Formula & Space group & Functional & Result \\
\hline
Ba3Zr2O7 & I4/mmm & r²SCANh & high-frequency relative permittivity 4.06; wavenumber of the lowest optical phonon at the Γ point 68 1/cm; highest Γ-point phonon frequency including LO–TO splitting 688 1/cm \\
Cu2Al2TeSe3 & C2 & AMSET without the carriers' screening of phonons (r²SCAN's bands fitted to HSE06's, with spin-orbit coupling) & polar optical phonon (POP) fraction of intrinsic electron scattering at 600 K 96 %; AMSET n-type PF_best/PF_worst at 600 K and the optimal doping for the best axis 1.1; (S²σ)_max along the best-performing axis (n-type, T = 600 K, AMSET) 7.2 μW/(cm K²); σ (AMSET, n$_{e}$ = 10¹⁹ cm⁻³, T = 600 K) 202 S/cm; electron mobility at n = 10¹⁹ cm⁻³ and 600 K (AMSET) 126 cm² V⁻¹ s⁻¹ \\